Computed values

r²SCAN gives a neutral Se vacancy (VSe) in Pb4SSe2Te (space group Cmmm, #65) (32-atom cell) an average outward displacement of the defect's nearest neighbors of -0.057 angstrom and a largest atomic shift in the host crystal of 0.138 angstrom. r²SCAN gives a neutral O vacancy (VO) (site 1 of 3) in Ir3RuO8 (space group Immm, #71) (24-atom cell) an average outward displacement of the defect's nearest neighbors of -0.108 angstrom and a largest atomic shift in the host crystal of 0.190 angstrom. r²SCAN gives a neutral La vacancy (VLa) in Co2LaBP (space group I4mm, #107) (25-atom cell) an average outward displacement of the defect's nearest neighbors of -0.021 angstrom and a largest atomic shift in the host crystal of 0.194 angstrom. r²SCAN gives a neutral N vacancy (VN) (site 5 of 6) in Ga2B5N6As (space group Cm, #8) (42-atom cell) (remark: doubtful: the result may have an error that comes from the set-up or the analysis) an average outward displacement of the defect's nearest neighbors of 0.121 angstrom. PBEsol gives a neutral Co vacancy (VCo) in Co2Na5S4Br (space group I4mm, #107) (36-atom cell) an average outward displacement of the defect's nearest neighbors of 0.255 angstrom and a largest atomic shift in the host crystal of 0.318 angstrom. r²SCAN gives a neutral Pt-on-Rh antisite in V2RhPt (space group Cmmm) (32-atom cell) an average outward displacement of the defect's nearest neighbors of 0.016 angstrom and a largest atomic shift in the host crystal of 0.024 angstrom. r²SCAN gives neutral antisite S on the Te sublattice (STe) (next to 4 Cd) in Zn2Cd3S2Te3 (space group Cm, #8) (30-atom cell) an average outward displacement of the defect's nearest neighbors of -0.241 angstrom and a largest atomic shift in the host crystal of 0.485 angstrom. r²SCAN predicts that neutral antisite Cu on the Mg sublattice (CuMg) (site 1 of 3) in GaCuMg6O8 (space group P4/mmm, #123) (32-atom cell) has an average outward displacement of the defect's nearest neighbors of 0.086 angstrom and a largest atomic shift in the host crystal of 0.129 angstrom. r²SCAN+rVV10 gives a neutral Mn vacancy (VMn) in Mn2SCl2 (space group C2/m, #12) (30-atom cell) an average outward displacement of the defect's nearest neighbors of 0.092 angstrom and a largest atomic shift in the host crystal of 0.288 angstrom. r²SCAN predicts that a neutral B vacancy (VB) (4-fold site) in IrB3 (space group P-6m2, #187) (72-atom cell) has an average outward displacement of the defect's nearest neighbors of -0.782 angstrom and a largest atomic shift in the host crystal of 0.782 angstrom. r²SCAN predicts that a neutral Mo vacancy in WMoCuAl5 (space group P4/mmm) (32-atom cell) has an average outward displacement of the defect's nearest neighbors of -0.015 angstrom and a largest atomic shift in the host crystal of 0.139 angstrom. r²SCAN gives a neutral Fe-on-Pt antisite (site 4 of 5) in FePt12In3 (space group P4/mmm) (32-atom cell) an average outward displacement of the defect's nearest neighbors of -0.019 angstrom and a largest atomic shift in the host crystal of 0.101 angstrom. r²SCAN predicts that a neutral Si vacancy in Hg2SiTe4 (space group I-42m) (35-atom cell) has an average outward displacement of the defect's nearest neighbors of -0.259 angstrom and a largest atomic shift in the host crystal of 0.447 angstrom. r²SCAN predicts that neutral antisite Cu on the Mn sublattice (CuMn) in CuMn2Ge (space group P4/mmm, #123) (32-atom cell) has an average outward displacement of the defect's nearest neighbors of -0.018 angstrom and a largest atomic shift in the host crystal of 0.060 angstrom. r²SCAN predicts that a neutral Co-on-Pt antisite (next to 4 Co, 4 Fe, 2 Ni and 2 Pt) in Fe3Co2Pt2Ni5 (space group Pmm2) (48-atom cell) has an average outward displacement of the defect's nearest neighbors of -0.056 angstrom and a largest atomic shift in the host crystal of 0.099 angstrom. r²SCAN gives a neutral Cu vacancy (VCu) in Sn2Ni3CuSb (space group Cm, #8) (35-atom cell) an average outward displacement of the defect's nearest neighbors of -0.001 angstrom and a largest atomic shift in the host crystal of 0.162 angstrom. r²SCAN predicts that a neutral Sc vacancy (VSc) (next to 6 Hf and 6 Sc) in Hf2Sc7 (space group P-31m, #162) (27-atom cell) has an average outward displacement of the defect's nearest neighbors of 0.036 angstrom and a largest atomic shift in the host crystal of 0.084 angstrom. r²SCAN predicts that a neutral Ba vacancy (site 1 of 2) in Ba3FeSn2O9 (space group P-3m1) (30-atom cell) has an average outward displacement of the defect's nearest neighbors of 0.036 angstrom and a largest atomic shift in the host crystal of 0.094 angstrom. PBEsol gives a neutral Np vacancy (VNp) in NpAsSe (space group P4/nmm, #129) (24-atom cell) an average outward displacement of the defect's nearest neighbors of -0.027 angstrom and a largest atomic shift in the host crystal of 0.047 angstrom. r²SCAN gives a neutral In vacancy (site 4 of 5) in In5GaAs6 (space group P3m1) (36-atom cell) an average outward displacement of the defect's nearest neighbors of -0.322 angstrom and a largest atomic shift in the host crystal of 0.347 angstrom. r²SCAN gives neutral antisite Sn on the Zr sublattice (SnZr) in SnRu2Zr (space group P4/mmm, #123) (32-atom cell) an average outward displacement of the defect's nearest neighbors of -0.004 angstrom and a largest atomic shift in the host crystal of 0.045 angstrom. HSE06 predicts that a neutral F vacancy (Vac_F) (site 1 of 5) in VHf2NaF11 (space group C2/m, #12) (30-atom cell) has an average outward displacement of the defect's nearest neighbors of -0.052 angstrom and a largest atomic shift in the host crystal of 0.316 angstrom. r²SCAN predicts that neutral antisite Cu on the Y sublattice (CuY) in CuY2Se (space group R-3m, #166) (28-atom cell) has an average outward displacement of the defect's nearest neighbors of -0.390 angstrom and a largest atomic shift in the host crystal of 0.844 angstrom. r²SCAN predicts that a neutral P vacancy (VP) (site 1 of 3) in Al7P3As3Sb (space group Imm2, #44) (28-atom cell) has an average outward displacement of the defect's nearest neighbors of -0.203 angstrom and a largest atomic shift in the host crystal of 0.280 angstrom.